According to PBE0-D3(BJ), the gas-phase reaction Ir(acac)3 + H2 → IrH(acac)2 + Hacac (acac: acetylacetonato) (remark: not checked against measurements) has a heat of reaction at 298 K (ΔH, negative if exothermic) of 64.4 kJ mol⁻¹ and an entropy change of the reaction at 298 K and 1 bar of 103 J/(mol K).

At the binary-encounter-Bethe (BEB) theory on Hartree-Fock orbitals with an ωB97M-V threshold level, gaseous CrI3 (name: chromium triiodide) (remark: not checked against measurements; its ionization threshold is unsure; Hartree-Fock's electronic state may differ from DFT's) shows a total electron-impact ionization cross section at 10 eV of 0.238 Å², a total electron-impact ionization cross section at 12 eV of 2.12 Å², a total electron-impact ionization cross section at 15 eV of 5.47 Å², a total electron-impact ionization cross section at 20 eV of 10.1 Å², a total electron-impact ionization cross section at 30 eV of 15.1 Å² and a total electron-impact ionization cross section at 50 eV of 17.9 Å².

According to B2GP-PLYP-D3(BJ)//ωB97X-D3(BJ), the gas-phase dissociative ionization e⁻ + SiCl2(thf) → SiCl2 + THF⁺ + 2 e⁻ (thf: tetrahydrofuran) (remark: not checked against measurements) has a 0 K thermochemical threshold energy of 10.17 eV.

At the PBE0-D3(BJ)//ωB97X-D3(BJ) level, the gas-phase dissociation Ga(SiCl3)Cl2 → GaCl2 + SiCl3 (remark: not checked against measurements) shows a BDE at 0 K of 2.76 eV.

According to rev-vdW-DF2, the reaction IrCl(CO)3(a) → Ir(CO)3(a) + Cl(a) on IrSi(011), Si termination, b < a < c axis convention (remark: this method puts whole depositions too far uphill) has a reaction energy with each species adsorbed separately of -0.90 eV.

According to ωB97X-D3(BJ), gaseous NbBr5⁻ (doublet, anion of: niobium pentabromide) has a shortest Nb–Br bond length (central atom to ligand) of 2.456 Å, a maximum centre-to-ligand Nb–Br distance of 2.539 Å, a smallest Br–Nb–Br bond angle of 90 ° and a θ_max(Br–Nb–Br) of 179 °.

According to r2SCAN+rVV10, the reaction AcOH → OAc* + H* (by O-H scission, with the H going to the surface's N; AcOH = acetic acid) on clean TiN(100) (1.16 nm² surface unit cell) (remark: not checked against measurements) has an E(adsorbed products) − E(separated reactants) of -1.87 eV.

At the ωB97M-V//ωB97X-D3(BJ) level, GaO(OH)(g) dissociating to GaO(g) and OH(g) (remark: not checked against measurements) shows a BDE at 0 K of 3.66 eV.

At the PW6B95-D3(BJ)//ωB97X-D3(BJ) level, gaseous CoHCl3 (remark: spin-contaminated; a species has a lower, rearranged form) shows an energy of the quartet relative to the doublet of 22.2 kJ/mol.

At the r2SCAN + transition-state theory with r2SCAN vibrations level, SiZr (Cmcm, No. 63) (ideal stoichiometry) (remark: this method missed its lab check on diffusion in compounds; a lower path may exist) shows a diffusion activation energy Q in the a direction at 300 °C for net transport of entire formula units (not tracer diffusion) of 5.95 eV, a log10 Da of whole formula units (Da in cm²/s, net transport along a, not tracer) at 100 °C of -79.9, a log10 Da of whole formula units (Da in cm²/s, net transport along a, not tracer) at 300 °C of -51.9, a log10 Da of whole formula units (Da in cm²/s, net transport along a, not tracer) at 400 °C of -44.1, a pre-exponential factor of the net-transport (non-tracer) diffusion coefficient of whole formula units along the a axis of 3 cm²/s and an activation volume of the non-tracer, net-transport diffusivity of entire formula units in the [100] direction of 1.51 atomic volumes.

According to r2SCAN+rVV10, one Pb atom on free-standing pristine graphene (where it lands) (remark: this method missed its lab check) has an absolute out-of-plane displacement from the sheet mid-plane of 2.90 Å.

According to DFT-r2SCAN, Ge on Ga's site next to a vacancy of N in wurtzite GaN (P63mc) (in its lowest form at each charge) (remark: not checked against measurements) has a lowest principal value of the defect elastic dipole, q = +1, Fermi energy at the valence-band maximum (expansion positive) of -3.5 eV, an elastic dipole tensor, middle principal component, q = +1, EF at VBM, positive if the defect expands the lattice of -3.5 eV and a largest principal value of the elastic dipole tensor in charge state +1 with the Fermi level at the VBM (positive for lattice expansion) of 5.5 eV.

At the rev-vdW-DF2//r2SCAN+rVV10 level, the reaction Ru* + 2 HCl(g) + 2 PMe3(g) → RuCl2(PMe3)2(g) + H2(g) at the added Ru atom (originally bonded to 3 Ru) on Ru(0001) + adatom (surface unit cell of 1.57 nm²) (remark: not checked against measurements; its electronic state is in doubt) shows an overall reaction energy per atom removed of -2.83 eV.

At the r2SCAN + spin-orbit coupling + Boltzmann transport with a constant mean free path level, MgCd (Pmma) (r2SCAN structure, axes b < a < c) (remark: not checked against measurements) shows a transverse orbital magnetoresistance ratio averaged over three axes for field times mean free path of 100 T nm of 3.5 %, a transverse orbital magnetoresistance ratio averaged over three axes for field times mean free path of 1000 T nm of 81 %, a longitudinal Lorentz-force magnetoresistance Δρ/ρ0 (three-axis mean, B × mean free path = 100 T nm) of 1.6 % and a longitudinal Lorentz-force magnetoresistance Δρ/ρ0 (three-axis mean, B × mean free path = 1000 T nm) of 32 %.

According to r2SCAN ΔSCF, Ir on the In site in cubic In2O3 (charge 0, on the In site with 6 O at 2.18 Å, atom: In with 6 O at 2.14 to 2.22 Å, 3.3 Å from the defect) (remark: such values missed their lab check, which had only other elements) has an indium 3d core-electron binding energy minus its value at the same site in the defect-free lattice of -0.14 eV, an In 3d core-level binding energy shift relative to the average over In sites in the perfect crystal of -0.13 eV, an In 3d BE shift due to initial-state effects, relative to the same lattice site in the pristine bulk of -0.05 eV and a final-state relaxation contribution to the In 3d BE shift from the perfect-lattice value at the same site of -0.09 eV.

According to DFT-r2SCAN, an O atom (bonded to 1 In and 2 Ga; 3.83 Å from the defect) at interstitial H (charge +1; as a hydroxyl; nearest metals Zn at 2.3 Å, Ga at 2.4 Å, Zn at 2.8 Å, In at 3.0 Å and Ga at 3.1 Å) in amorphous InGaZnO4 (a-InGaZnO4) (remark: such values missed their lab check; a learned potential made the glass; the structure isn't a minimum in HSE06; includes a lasting rearrangement of the glass) has a C_Q(¹⁷O) of 5.29 MHz and an electric-field-gradient (EFG) asymmetry η of 0.56.

According to scalar-relativistic CCSD(T), the Y–Pt pair (neutral atoms, isolated) (lowest-energy electronic solution found, classical scattering integral over the repulsive part of the pair potential, energy as ECM) (remark: not checked against measurements) has a MTCS at 100 eV of 4.95 Å² and a MTCS at 300 eV of 3.32 Å².

According to transition-state theory on optB88-vdW//r2SCAN+rVV10, MoOCl4 adsorbed on a full inhibitor layer of aniline (bound by aniline → C6H6N* + ½ H2; 2.0 per nm²), less one molecule per cell, on clean W(110) (1.48 nm² surface unit cell) (remark: not checked against measurements; with estimated vibrations) has an Arrhenius Ea for molecular desorption at 400 °C of 6.04 eV, a log10[k_des,mol (s⁻¹)] at 250 °C of -40.3, a log10[k_des,mol (s⁻¹)] at 400 °C of -27.3 and a log10[k_des,mol (s⁻¹)] at 550 °C of -19.1.

According to r2SCAN+rVV10, La-doped, O-deficient tetragonal Hf0.5Zr0.5O2 (P42/nmc) with La on 12.5% of cation sites and compensating vacancies on 3.12% of O sites (lattice-matched to the polar phase's (111) plane under -2% biaxial strain, own minimum-energy orientation, cation disorder from a single Hf14Zr14La4O62 SQS) (remark: the tetragonal cell is distorted, and is tetragonal only on average) has a density (ρ) of 8.056 g/cm3 and an effective polar phonon frequency of 251 cm⁻¹.

According to ωB97M-V//ωB97X-D3(BJ), the gas-phase dissociative electron attachment e⁻ + Sn(O)Me → SnMe⁻ + O (remark: not checked against measurements) has a 0 K thermochemical threshold energy of 2.79 eV.

According to rev-vdW-DF2, the dissociation of SiI4* into SiI3* and I* on the Si-terminated (112) surface of tetragonal MoSi2 precovered with 7.3 Si/nm² (1.24 nm² surface supercell) (remark: this method missed its lab check on clean surfaces' barriers; the search may have missed a lower arrangement of the layer; the clean surface was searched harder than the layer; it binds differently on the clean surface; the clean surface's value is doubtful) has a ΔEa,app (covered − clean), with gas-phase reference states of 0.83 eV.

According to transition-state theory on rev-vdW-DF2//r2SCAN+rVV10, the reaction O-H* + MoOCl4 → O-MoOCl3* + HCl at a full inhibitor layer of acetylacetone (enol) (bound by Hacac + OH* → C5H7O2* + H2O; 3.6 per nm²), less one molecule per cell, on amorphous Al2O3 with 7.2 OH per nm² (1.11 nm² cell, gas at 10 Pa) (remark: not checked against measurements; one patch of a glass that a learned potential made; the slab has a lower form; with estimated vibrations) has an Arrhenius desorption energy E_des of the gaseous product, T = 400 °C of 0.15 eV and a log10 of the first-order rate constant for desorption of the gaseous product in s⁻¹ at 400 °C of 13.1.

At the B2GP-PLYP-D3(BJ)//ωB97X-D3(BJ) level, gaseous WCl2Br (name: bromodichlorotungsten) (remark: not checked against measurements; a ground state's spin is unsure) shows an adiabatic ionization potential of 8.01 eV.

At the r2SCAN+rVV10 level, a bilayer of H-WSTe (S-W-Te from the bottom) on WSe2 with its upper layer shifted 7/12 of the cell's long diagonal from AbA AcA stacking (sites lettered from the bottom, anions in capitals, strained to a common lattice, AbA BaB is at 1/3) (remark: not checked against measurements) shows a relative energy with respect to AbA BaB stacking of 18.61 meV per unit cell, a van der Waals gap (distance between facing atomic planes) of 3.250 Å and a potential step (top vacuum minus bottom vacuum) of 1393.1 mV.